First-principles data

Crystal	Space group	Case	Method	Remark	Result
m-ZrO₂	-	point defect Os_Zr, charge 0, spin 1, about C1 symmetry, nucleus: Os with 6 O at 1.92 to 2.15 Å, part of the defect and with the most spin	r2SCAN on HSE06 geometries	-	net spin on the atom (in its Voronoi cell) 1.464 electrons
hafnium oxide (HfO₂)	Pca2₁, No. 29	Si_Hf–Oᵢ, charge +1, spin 1/2, about C1 symmetry, nucleus: Hf with 7 O at 2.02 to 2.26 Å, 3.11 Å from the atom with the most spin	HSE06	the electron may be partly the host's own	net spin on the atom (in its Voronoi cell) 0.009 electrons; net p spin on the atom (in its PAW sphere) 0.002 electrons; net d spin on the atom (in its PAW sphere) 0.005 electrons
Si	-	Zn_Si–Naᵢ, charge 0, spin 1/2, about Cs symmetry, nucleus: Si with 3 Si at 2.33 to 2.40 Å, 1 Zn at 2.45 Å and 1 Na at 2.73 Å, 4.02 Å from the atom with the most spin, mean of 2 alike	HSE06	probably depends on the cell's size	net spin on the atom (in its Voronoi cell) 0.030 electrons; net s spin on the atom (in its PAW sphere) 0.001 electrons; net p spin on the atom (in its PAW sphere) 0.012 electrons; net d spin on the atom (in its PAW sphere) 0.001 electrons
3C-SiC	F-43m, No. 216	point defect Au_Si, 3C polytype, charge -1, spin 1, about C3v symmetry, nucleus: Si with 4 C at 1.85 to 1.90 Å, 3.09 Å from the atom with the most spin, mean of 6 alike	r2SCAN on HSE06 geometries	the ground state is unsure	net spin on the atom (in its Voronoi cell) 0.016 electrons
hexagonal La₂O₃	-	Ge_La–Va_O, charge 0, spin 1/2, on the O site with 4 La at a mean 2.39 Å, about Cs symmetry, nucleus: La with 6 O at 2.32 to 2.84 Å, 3.91 Å from the atom with the most spin	r2SCAN on HSE06 geometries	this charge is never the stable one	net spin on the atom (in its Voronoi cell) 0.080 electrons
hafnium zirconium oxide (HfZrO₄)	Pc, No. 7	Si_Hf–Va_O, polar orthorhombic phase, Hf and Zr in alternate (001) planes, charge +1, spin 1/2, on the O site with 2 Hf and 2 Zr at a mean 2.19 Å, about C1 symmetry, nucleus: Zr with 6 O at 2.06 to 2.27 Å, 3.4 Å from the atom with the most spin	r2SCAN on HSE06 geometries	this charge is never the stable one	net spin on the atom (in its Voronoi cell) 0.164 electrons
wurtzite AlN	P63mc	Ca on Al's site, charge +1, spin 1, about Cs symmetry, nucleus: Ca with 5 N at 2.16 to 2.85 Å, part of the defect, 2.23 Å from the atom with the most spin	r2SCAN on HSE06 geometries	-	net spin on the atom (in its Voronoi cell) 0.097 electrons
cubic diamond (C)	-	Si_C–Va_C, charge 0, spin 1, about D3d symmetry, nucleus: C with 3 C at 1.52 to 1.54 Å and 1 Si at 1.99 Å, with the most spin, mean of 6 alike	r2SCAN on HSE06 geometries	-	net spin on the atom (in its Voronoi cell) 0.191 electrons
zinc-blende SiGe	-	point defect Pd_Si, an ordered alloy, charge -1, spin 1/2, about C1 symmetry, nucleus: Ge with 3 Si at 2.38 to 2.41 Å and 1 Pd at 2.42 Å, 2.42 Å from the atom with the most spin	DD-PBE0 on HSE06 geometries	not the lowest state that a search found; the ground state is unsure; sensitive to the k-mesh	net spin on the atom (in its Voronoi cell) 0.181 electrons
gallium phosphide (GaP)	-	Mg_Ga–Va_P, charge -1, spin 1/2, about Cs symmetry, nucleus: Ga with 3 P at 2.38 to 2.41 Å, with the most spin	r2SCAN on HSE06 geometries	-	net spin on the atom (in its Voronoi cell) 0.368 electrons